Calculated properties

crystal & space group & system & method & remark & result \\
\hline
NH$_2$/NH-terminated a-Si$_3$N$_4$ (4.3 NH$_2$ nm⁻², 4.3 NH nm⁻²) & - & etch step (*N)3SiF + HF(g) → (*N)2SiF2 + *NH (HF breaking the Si-N back bond), reacting Si: initial d(Si-F) = 1.60 Å, d(Si-N) = 1.73, 1.76, 1.78 Å, 1.78 Å bond broken, 1.16 nm² supercell & rev-vdW-DF2//r2SCAN+rVV10 & not checked against measurements; its edge-sharing tetrahedra may be unusually reactive; one patch of a glass that a learned potential made; one site of one small amorphous model; the surface is metastable, as it has a lower form & reaction energy from separated reactants to product -1.83 eV \\
[Zr(NO$_3$)(OH)$_3$(H$_2$O)$_2$] dissolved in water & - & distorted octahedral, singlet, ligand bound by 1 O; ligand, in any protonation state: nitrate & ωB97M-V/SMD//B3LYP-D4 with no outer waters & - & net atomic charge of zirconium from intrinsic atomic orbitals 1.73 e; IAO charge on the NO$_3$ ligand -0.72 e; IAO charge per coordinated OH group (avg.) -0.44 e; average H2O ligand charge (IAO) 0.15 e; highest IAO charge on any H atom 0.441 e \\
dissociative electron capture by gaseous YCl$_2$Br to give YClBr⁻ and atomic chlorine & - & - & r2SCAN-D4//ωB97X-D3(BJ) & not checked against measurements & thermochemical threshold E$_{th}$(0 K) 4.09 eV \\
Ga/Sb co-substituted anatase TiO$_2$ with 1 Ga and 1 Sb on the Ti sublattice per 8 f.u. & - & most stable of the configurations tested, unstressed P$\bar{4}$2m structure, axes as in ideal anatase with a ≤ b, single-domain constant-strain values at 0 K & PBEsol & the same calculation in r2SCAN+rVV10 missed its lab check & effective k value along b over ±1 MV/cm 43.3; induced dipole moment per unit volume along b in a 1 MV/cm field 3.75 μC/cm2; charged energy density for a b-axis field of 1 MV/cm 1.86 J/cm³ \\
diamond cubic Si & Fd$\bar{3}$m & Bi–vacancy pair (V$_\text{Si}$–Bi$_\text{Si}$), net spin moment: 2 μB for charge +1, 1 μB for charge 0 & HSE06 & the spin is unsure; may be a broken-symmetry spin state; such values missed their lab check & structural relaxation energy of the q = +1 state from the atomic positions of the q = 0 state 0.07 eV; Huang–Rhys S of the final charge state +1 after a vertical transition at the geometry of charge state 0 4.6; effective harmonic phonon energy of the q = +1 potential energy curve in the +1/0 configuration coordinate diagram 16 meV; structural relaxation energy of the q = 0 state from the atomic positions of the q = +1 state 0.09 eV; Huang–Rhys S of the final charge state 0 after a vertical transition at the geometry of charge state +1 5.8; effective harmonic phonon energy of the q = 0 potential energy curve in the +1/0 configuration coordinate diagram 16 meV \\
rutile-phase TiO$_2$ with 1 substitutional Hf on the Ti sublattice per 8-formula-unit supercell & - & P1 structure, (101) film constrained to the SnO$_2$ lattice, directions refer to the ideal rutile cell, single-domain response at fixed strain and 0 K & LDA & the same calculation in r2SCAN+rVV10 missed its lab check; for one orientation of the dopants; the cell is polar, so this may be a frozen ferroelectric's response; undoped rutile TiO2 comes out much too soft & average total (electronic + ionic) dielectric constant 125; out-of-plane static κ 131; a-axis static dielectric constant 97.2; static permittivity ε$_b$ 98.3; c-axis static dielectric constant 178 \\
gas-phase ligand exchange MoCp(CO)2(NO) + AlCl3 → MoCl(CO)2(NO) + AlCpCl2 & - & - & ωB97M-V//ωB97X-D3(BJ) & - & ratio of the Eckart tunneling-corrected to the uncorrected rate constant for the highest TS at 100 °C 1; ratio of the Eckart tunneling-corrected to the uncorrected rate constant for the highest TS at 200 °C 1; ratio of the Eckart tunneling-corrected to the uncorrected rate constant for the highest TS at 300 °C 1; ratio of the Eckart tunneling-corrected to the uncorrected rate constant for the highest TS at 400 °C 1 \\
dissociation of Si(CH$_3$)(OC(CH$_3$)(CHC(CH$_3$)(O)))* into SiOC(CH$_3$)(CHC(CH$_3$)(O))* and CH$_3$* on the Co(0001) surface & - & - & rev-vdW-DF2 & this method missed its lab check & activation energy from the adsorbed reactant 1.76 eV \\
P42/nmc-phase Hf$_{0.5}$Zr$_{0.5}$O$_2$ with 3.12% Ge cation substitution and uncompensated vacancies on 1.56% of the O sites & - & unstressed, disorder represented by a single Zr$_{16}$Hf$_{15}$GeO$_{63}$ quasirandom cell & r²SCAN & the same calculation in r2SCAN+rVV10 missed its lab check; the tetragonal cell is distorted, and is tetragonal only on average & ΔE relative to the polar Pca2_1 phase 28.3 meV per formula unit \\
clean C54-TiSi$_2$(001) & - & reaction Hf(NMe2)4 → C8H23HfN4* + H* (by C-H scission; Hf(NMe2)4 = tetrakis(dimethylamido)hafnium) at a full inhibitor layer of acetic acid (bound by AcOH → C2H3O2* + H*; 3.2 per nm²), less one molecule per cell,, simulation cell cross-section 1.57 nm² & r2SCAN+rVV10 & the slab has a lower form & reacting C–H bond distance at the saddle point 2.03 Å; reacting H–Ti bond distance at the saddle point 1.85 Å; reacting C–Si bond distance at the saddle point 3.39 Å \\
a shorted capacitor of wurtzite Al0.67Sc0.33N (0001) between Al(111) electrodes & - & 8 cation planes thick, ordered alloy with zigzag chains of the rarer cation, fcc Al strained to fit the film, abrupt single-domain model, with 1/3 N removed for each outermost cation at its top interface & r2SCAN+rVV10 & not checked against measurements; an electrode reconstructed & ferroelectric modulation of the two-interface mean electron barrier (P↑ minus P↓) -0.25 eV; energy of the up-polarized state relative to the down-polarized state 0.28 J m⁻²; V$_{top}$ for equally stable P↑ and P↓ states (first order) -0.13 V \\
BO adspecies on the Si termination of NiSi$_2$(111) & - & - & RPBE//rev-vdW-DF2 & the same calculation in rev-vdW-DF2 missed its lab check & formation energy E$_f$ with respect to gaseous BH$_3$, H$_2$O and H$_2$ -0.87 eV \\